{"formula": "amorphous indium-gallium oxide (1:5 In:Ga)", "case": "Ga atom (bonded to 4 O; 2.79 Å from the defect) at interstitial H (charge +1; as a hydroxyl; nearest metals Ga at 2.2 Å, Ga at 2.5 Å, In at 2.6 Å, Ga at 2.8 Å and Ga at 3.0 Å)", "xc": "r2SCAN meta-GGA", "remark": "not checked against measurements; a learned potential made the glass; without the cell's charged background, about 0.2 eV higher per unit of positive charge; with the core hole its sign may differ", "initial-state Ga 1s core-level binding energy shift relative to the Ga average in the defect-free film [eV]": 0.31, "Ga 1s binding energy shift in the initial-state approximation, relative to the same atom without the defect [eV]": 0.12}
{"formula": "oxygen vacancy near the GeO2/Ge(110) interface", "case": "site in the amorphous GeO2 film, 5.2 Å off interface 1, CN = 2 (Ge)", "xc": "HISS", "remark": "one site in one model; the same calculation in HSE06 missed its lab check", "effective correlation energy U (negative for negative-U behavior), charge state +1 [eV]": -1.32}
{"formula": "non-crystalline In–Ga–Zn oxide with [In]:[Ga]:[Zn] = 2:3:1", "case": "Ga atom (bonded to 4 O at 1.82 to 1.89 Å), pristine, quenched model 4", "xc": "r2SCAN with semicore states", "remark": "such values missed their lab check; a learned potential made the glass", "C_Q (e²qQ/h) of ⁷¹Ga [MHz]": 14.2}
{"formula": "the reaction RhCl(PF3)2* + H* → Rh(PF3)2* + HCl* on Rh(211) precovered with 11.2 H per nm²", "case": "1.78 nm² cell", "xc": "r2SCAN+rVV10//rev-vdW-DF2", "remark": "the same calculation in rev-vdW-DF2 missed its lab check on clean surfaces' barriers; the clean surface was searched harder than the layer; only an estimate, as no saddle converged; the slab's lower magnetic state isn't used; a reactant or product has no intact minimum; the clean surface's value is doubtful", "change in transition-state energy from the clean surface, with both energies relative to the gas [eV]": 1.02}